Computed values

ordered Hf$_{0.5}$Zr$_{0.5}$N (No. 187), neutral N-site vacancy, 36-atom cell | PBEsol | DOS near E$_{F}$ (about ±0.4 eV) 0.278 states/eV per atom
IrRh$_{2}$Sn (No. 139), Ru incorporated on the Ir sublattice, 1 in 8 | PBEsol | ΔE$_{sub}$ 0.03 eV
MoP$_{4}$ (molybdenum tetraphosphide) (No. 15), (001) face, 5.4 Å film | PBE (remark: doubtful: it includes the strain energy of another functional's geometry) | surface energy per unit area 1.05 J/m2
NiPS3, sheet | PBE (remark: not the ground state) | E$_{vac}$ − E$_{VBM}$ 5.27 eV